{"compound": "Sn2PtS3Se3", "space_group": "P3m1", "system": "-1.2% [0001] uniaxial strain", "method": "r2SCAN+rVV10", "theoretical electronic band gap [eV]": 0.4}
{"compound": "MoRu7", "space_group": "Fmm2", "method": "DFT-LDA", "electronic density of states near the Fermi level (within about 0.2 eV) [states/eV per atom]": 0.776}
{"compound": "rock-salt MgSe", "system": "+1.8% shear deformation between [110] and [001]", "method": "r2SCAN meta-GGA", "mean nearest-neighbor separation [angstrom]": 2.732, "smallest first-neighbour distance of magnesium [angstrom]": 2.732, "maximum distance from Mg to its first-shell neighbors [angstrom]": 2.732}
{"compound": "Li7TaO6", "space_group": "R3", "system": "(11-20) plane strained biaxially by -0.75%", "method": "DFT-LDA", "theoretical lowest direct bandgap [eV]": 4.654}
{"compound": "NbRu3", "space_group": "P63/mmc", "method": "HSE06 hybrid DFT", "remark": "without LO-TO splitting", "ω_max(Γ) [cm^-1]": 236}
{"compound": "ordered Cs0.5K0.5MgSb0.5As0.5", "space_group": "Imm2", "method": "PET-OMat-S+D3(BJ) (machine-learned potential)", "S-wave velocity of the polycrystalline material [km/s]": 1.881, "Debye temperature Θ_D from the average sound velocity [K]": 197.7}
{"compound": "La3GaC", "space_group": "Pm-3m", "method": "optPBE-vdW", "enthalpy of formation [eV atom⁻¹]": -0.3}
{"compound": "SrNiSn3", "space_group": "I4mm", "method": "r2SCAN+SOC", "electronic density of states near the Fermi level (within about 0.2 eV) [states/eV per atom]": 0.322}
{"compound": "Cs3ZnF6", "space_group": "P-1", "method": "PET-MAD-S 1.6 (machine-learned potential)", "remark": "doubtful", "cell volume per atom [Å³/atom]": 20}
{"compound": "NbCd3", "space_group": "Pm-3m", "method": "PET-OMAD-S (machine-learned potential)", "polycrystalline longitudinal sound velocity [km/s]": 4.360, "S-wave velocity of the polycrystalline material [km/s]": 2.375, "Debye temperature Θ_D from the average sound velocity [K]": 295.9}
{"compound": "BaIrSiO6", "space_group": "P312", "system": "-1% [11-20] uniaxial strain", "method": "vdW-DF-C09", "magnetic moment per atom [μB/atom]": 0.1}
{"compound": "Cu2HgCl2Br2", "space_group": "C2", "method": "DFT (PBEsol)", "remark": "without LO-TO splitting", "ω_max(Γ) [cm^-1]": 250}